According to at 1064 nm, r2SCAN carried to HSE06's gap by Miller's rule, Ag2ThF6 [#189] (wavelength: 1064) has an effective nonlinear optical coefficient at 1064 nm maximized over phase-matching directions of 0.00 pm/V, a nonlinear optical figure of merit d²/n³ for phase matching at 1064 nm of 0.00 pm²/V², a powder SHG coefficient at 1064 nm of 0.34 pm/V and a maximum SHG coefficient d for parallel pump and harmonic polarizations at 1064 nm of 0.50 pm/V.